Calculated properties

| Crystal | System | Method | Remark | Result |
|---|---|---|---|---|
| H-covered Si(001)-2×1 | reaction H* + H* → H2(g) (recombinative desorption) at neighbouring atoms of two dimers in one row (Si-H and Ge-H), 2.36 nm² cell | r2SCAN+rVV10 | - | d(H–H) at the TS (bond formed) 0.80 Å; transition-state interatomic distance of the Si–H bond broken in the reaction 2.27 Å; transition-state interatomic distance of the Ge–H bond broken in the reaction 2.33 Å; lower bound on the imaginary frequency of the transition state 286 cm⁻¹ |
| amorphous SiO2 with 4.1 OH per nm² | reaction O-H* + HBpin → O-B(pin)* + H2 (HBpin = pinacolborane), 1.45 nm² cell | r2SCAN+rVV10 | one patch of a glass that a learned potential made; the slab has a lower form | H-H separation at the saddle point (bond formed in the reaction) 1.06 Å; B–O separation at the saddle point for the bond that forms 1.48 Å; O–H separation at the saddle point for the bond that breaks 1.15 Å; B–H separation at the saddle point for the bond that breaks 1.35 Å; lower bound on the imaginary frequency of the transition state 745 cm⁻¹; zero-point energy of the transition state less that of the separated reactants -0.08 eV |
| otherwise clean silicon(001)-2×1, strained by +1.5% in-plane | reaction H* + H* → H2(g) (recombinative desorption) at the two atoms of one dimer (Si-H and Si-H), 2.44 nm² surface cell | r2SCAN+rVV10 | - | d(H–H) at the TS (bond formed) 0.98 Å; TS bond length of the shorter of the two Si–H bonds that are cleaved 1.67 Å; transition-state interatomic distance of the Si–H bond broken in the reaction, larger of two values 2.04 Å; lower bound on the imaginary frequency of the transition state 873 cm⁻¹ |
| otherwise H-covered 4H-SiC(000-1) | reaction H(g) + SiH3* → SiH2* + H2(g) (abstraction by a radical) at a surface C atom, a neighbouring C bears H, 0.98 nm² cell | r2SCAN+rVV10 | the saddle may be that of another motion | H-H distance at the transition state (a bond that the reaction forms) 2.29 Å; saddle-point distance R(Si···H) of the bond broken in the reaction 1.49 Å |
| clean Ge(001)-(2×1) apart from the reaction site | reaction H* + H* → H2(g) (recombinative desorption) at neighbouring atoms of two dimers in one row (Ge-H and Ge-H), 2.56 nm² surface cell | r2SCAN+rVV10 | - | d(H–H) at the TS (bond formed) 1.06 Å; TS bond length of the shorter of the two Ge–H bonds that are cleaved 1.81 Å; transition-state interatomic distance of the Ge–H bond broken in the reaction, larger of two values 1.83 Å; lower bound on the imaginary frequency of the transition state 1032 cm⁻¹ |